With PET-OMat-S (machine-learned potential), we obtain for FeCoNi [Pmc21] (2 + 2 superlattice) a ΔH_f of 0.02 eV atom⁻¹.
Calculations on CeCuSn [P63/mmc] with r2SCAN (remark: doubtful: it includes the strain energy of another functional's geometry) yield a ΔH_f of -0.53 eV atom⁻¹.
Calculations on tetragonal MoWGe₂Si₂ [P4mm, No. 99] (1 + 1 superlattice) with SevenNet-l3i5 (machine-learned potential) yield a ΔH_f of -0.22 eV atom⁻¹.
Calculations on a two-dimensional crystal of MoTe₂ with PET-OMAD-S (machine-learned potential) (remark: doubtful: it includes the strain energy of another functional's geometry) yield a ΔH_f of -0.22 eV atom⁻¹.
With SCAN, we obtain for monoclinic Ta₂MoWCN [Pm, No. 6] (1 + 1 superlattice) (remark: doubtful: it includes the strain energy of another functional's geometry) a ΔH_f of -0.41 eV atom⁻¹.
With PBE, we obtain for Ruddlesden–Popper Li₂SrTa₂O₇ [I4/mmm, No. 139] a ΔH_f of -2.81 eV atom⁻¹.
With MACE-MPA-0+D3(BJ) (machine-learned potential), we obtain for orthorhombic NaAgO [Pmmm, No. 47] (1 + 1 superlattice) a ΔH_f of -0.84 eV atom⁻¹.
With PBE, we obtain for tetragonal CdZnO₂ [P4/mmm, No. 123] (remark: doubtful: it includes the strain energy of another functional's geometry) a ΔH_f of -1.01 eV atom⁻¹.
With r2SCAN, we obtain for monoclinic SnPtSe₄ [C2/m, No. 12] (remark: doubtful: it includes the strain energy of another functional's geometry) a ΔH_f of -0.43 eV atom⁻¹.
Calculations on LaNiC2 [Amm2] with r2SCAN+rVV10 yield a ΔH_f of -0.39 eV atom⁻¹.
Calculations on monoclinic Sn₂SiGe [P2/c, No. 13] (2 + 2 superlattice) with PBE yield a ΔH_f of 0.17 eV atom⁻¹.
With PBE, we obtain for ZrNbCN [Pmm2] (2 + 2 superlattice) a ΔH_f of -1.10 eV atom⁻¹.